tetragonal LiAg3I4 (space group I-42m, No. 121)
functional: PET-OMAD-S (machine-learned potential)
bulk modulus: 24 GPa